DFT results

r2SCAN meta-GGA predicts that the Li2SeO4·H2O (0 0 1) surface (P2_1) (H termination above O) has an energy of occupied surface states above the valence band maximum of 0.17 eV and a mean in-plane tensile surface stress of 0.2 N/m. r2SCAN+U predicts that the (100) surface of K2NaNiF6 (I4/mmm) (ending in 2 F over K2NaNiF2) has an energy of occupied surface states above the valence band maximum of 0.53 eV and a mean in-plane tensile surface stress of -0.6 N/m. r2SCAN meta-GGA predicts that the kyanite-type Al2GeO5 (0 0 1) surface (P-1) (2 O termination above Al) has an energy of occupied surface states above the valence band maximum of 0.72 eV and a mean in-plane tensile surface stress of 2.0 N/m. r2SCAN meta-GGA predicts that the hexagonal elpasolite AlNaCs2F6 (01-12) surface (Cs termination above F) has an energy of occupied surface states above the valence band maximum of 0.16 eV and a mean in-plane tensile surface stress of 0.3 N/m. r2SCAN meta-GGA gives the chalcopyrite copper iron sulfide (1 0 1) surface (a half-occupied layer of S termination above Fe, S and Cu) an energy of occupied surface states above the valence band maximum of 0.12 eV and a mean in-plane tensile surface stress of -0.2 N/m. r2SCAN meta-GGA gives the AlCoDy3S7 (10-10) surface (P6_3) (a half-occupied layer of Co termination above S, S, S, Dy, Dy, S, AlS, Dy, S, S, S, S, Dy, AlS, S, Dy, Dy, S, S, S and 2 Co) (remark: 4f levels left out) an energy of occupied surface states above the valence band maximum of 0.31 eV and a mean in-plane tensile surface stress of -0.5 N/m. r2SCAN+U gives the MoZr2O6 (0 1 -1) surface (P-1) (O termination above O and Zr2MoO2) an energy of occupied surface states above the valence band maximum of 0.76 eV and a mean in-plane tensile surface stress of 3.2 N/m. r2SCAN meta-GGA gives the ZnSeO4·H2O (1 1 1) surface (C2/c) (H termination above H, O, O and O) an energy of occupied surface states above the valence band maximum of 0.27 eV and a mean in-plane tensile surface stress of 0.6 N/m. r2SCAN+rVV10 gives the DyK3As2S8 (1 1 0) surface (C2/c) (K termination above As) (remark: 4f levels left out) an energy of occupied surface states above the valence band maximum of 0.52 eV and a mean in-plane tensile surface stress of 0.2 N/m. r2SCAN meta-GGA gives the (2 0 1) surface plane of dithorium oxide phosphate (Th2O(PO4)2) (Cmce) (O (out of ThO) termination above a half-occupied layer of O, OP, Th (out of ThO) and O) an energy of occupied surface states above the valence band maximum of 1.22 eV, a surface LUMO depth below the bulk conduction band minimum of 0.36 eV and a mean in-plane tensile surface stress of 0.7 N/m. r2SCAN meta-GGA predicts that the (01-12) surface of SrCaF4 (R-3m) (ending in 2 F over SrCa) has an energy of occupied surface states above the valence band maximum of 0.20 eV, a surface LUMO depth below the bulk conduction band minimum of 0.20 eV and a mean in-plane tensile surface stress of 1.4 N/m. r2SCAN+rVV10 gives the GaMg2AgTe4 (1 0 1) surface (I-42m) (a half-occupied layer of Ag termination above Te) an energy of occupied surface states above the valence band maximum of 0.22 eV and a mean in-plane tensile surface stress of 0.0 N/m. r2SCAN meta-GGA predicts that the Al2TeO6 (1 0 0) surface (P4_2/mnm) (3 O termination above Al2Te) has an energy of occupied surface states above the valence band maximum of 0.70 eV, a surface LUMO depth below the bulk conduction band minimum of 0.48 eV and a mean in-plane tensile surface stress of 1.5 N/m. r2SCAN meta-GGA predicts that the MoAl2O6 (1 1 0) surface (P4_2/mnm) (O (out of 3 O) termination above 2 O (out of 3 O) and Al4Mo2O6) has an energy of occupied surface states above the valence band maximum of 0.27 eV and a mean in-plane tensile surface stress of 1.3 N/m.